Calculated properties

We ran r2SCAN+rVV10 on monoclinic BiRhBr6 in C2 and found that its DOS-weighted average of E − E_VBM over occupied Br 4p states is -2.49 eV.
We ran r²SCAN on GdNiBC in P4/nmm and found that its DOS at the Fermi level is 0.19 per eV per atom.
We ran r2SCAN shifted to the HSE06 gap on trigonal V2O2(CN2) in P-3m1 and found that its ordinary index no at 589 nm (E ⊥ c) is 2.29 and its n (E ∥ c, λ = 589 nm) is 2.79.
We ran r²SCAN on monoclinic Zr3Ag2Ga4 in C2/m and found that its mean net atomic charge of Zr from Bader analysis is 1.36 e, its mean net atomic charge of Ag from Bader analysis is -0.90 e and its mean net atomic charge of Ga from Bader analysis is -0.58 e.